Calculated properties

- ordered Sn0.8Ge0.2Se2 in C2/m, 2D sheet, 1 layer: HSE03 conduction band minimum below the vacuum level 5.31 eV
- SrGeSe3 (001) surface in C2/m, 4.7 Å film: MS-B86bl conduction band minimum below the vacuum level 3.24 eV
- LiCaBi intermetallic in Pnma, (100)-oriented surface, 15.4 Å film: LDA conduction band minimum below the vacuum level 3.13 eV
- KNaLaNbO5 (100) surface in P4/nmm, 8.6 Å film: r2SCAN+rVV10 conduction band minimum below the vacuum level 1.33 eV